Calculated properties

Within DFT (r2SCAN), NaInTe2 (sodium indium telluride) in I4/mcm (under an applied pressure of 0.5 GPa) is found to have an average electron effective mass of 0.25 m₀.
Si2GeO6 in C222 (-2% biaxial strain parallel to (010)) was studied in DFT (LDA), where its average electron effective mass equals 0.55 m₀.
SnBr2 in Pnma (on the lattice of SnCl2) was studied in rev-vdW-DF2 (remark: doubtful), where its average electron effective mass equals 0.47 m₀.
GeZrTi2O8 in Imm2 (at the lattice parameters of HfZrTi2O8) was studied in DFT-PBEsol, where its average electron effective mass equals 0.81 m₀.
Within DFT (LDA), In2Si2O7 in C2/m (-1.5% biaxial strain parallel to (100)) is found to have an average electron effective mass of 0.37 m₀.
Within DFT-PBE, ScGaAlN3 (scandium gallium aluminum nitride) in Cmcm is found to have an average electron effective mass of 0.46 m₀.
BaSnZrTiO6 in F-43m was studied in DFT-PBEsol (remark: doubtful), where its average electron effective mass equals 0.63 m₀.
Pb2HfTiO6 in R3m was studied in PBE+U (remark: doubtful), where its average electron effective mass equals 1.31 m₀.
Al2Se3 (aluminum selenide) in R3 (+2.25% biaxial strain parallel to (0001)) was studied in DFT-PBEsol, where its average electron effective mass equals 0.17 m₀.
SnSiO4 in I-4 (-0.5% biaxial strain parallel to (110)) was studied in PBE+D3(BJ), where its average electron effective mass equals 0.60 m₀.
HfZrSn2S8 (hafnium zirconium tin sulfide) in C2/m (uniaxial ε_[010] = +1%, ε⊥ = 0) was studied in DFT (r2SCAN), where its average electron effective mass equals 0.24 m₀.
Within GLLB-SC, a nanosheet of Sn3Se4S2 (uniaxial strain of +2% in the sheet plane, transverse to the shortest primitive vector) is found to have an average electron effective mass of 0.36 m₀.
Within DFT-PBE, Ge4SSe3 in Pm is found to have an average electron effective mass of 0.24 m₀.
Within DFT (r2SCAN), Zr3SiO8 in Pmmm is found to have an average electron effective mass of 0.89 m₀.
Within DFT-PBEsol, HfSi5N8 in Pm is found to have an average electron effective mass of 0.91 m₀.
Within PBE+U, InCu7O4 in P2/m (+3% biaxial strain in the (100) plane) is found to have an average electron effective mass of 0.25 m₀.